Simulation summary

| compound | symmetry | case | method | out-of-plane strain normal to (110) [%] |
|---|---|---|---|---|
| tetragonal B₂NP | I4̄2d, No. 122 | biaxially strained by +0.5% in the (110) plane | DFT-PBEsol | -0.140 |
| γ-TiCu | P4/nmm, No. 129 | biaxially strained by -3.6% in the (110) plane | DFT-PBEsol | 2.466 |
| MgZnO2 | P4/mmm | +0.8% biaxial strain in the (110) plane | DFT-PBEsol | -0.686 |
| CuAu-ordered GaAlAs2 | P-4m2 | +1.2% biaxial strain in the (110) plane | DFT-PBEsol | -1.184 |
| tetragonal AlBN₂ | P4̄m2, No. 115 | biaxially strained by -1% in the (110) plane | DFT-PBEsol | 0.919 |
| tetragonal cesium superoxide | - | biaxially strained by +2% in the (110) plane | DFT-r2SCAN | -0.583 |